First-principles data

LDA gives V10CuAg [C2/m] (remark: doubtful: it includes the strain energy of another functional's geometry) a V5Ag–V5Cu mixing energy (Cmmm endmembers as reference) of 7.274 meV/atom.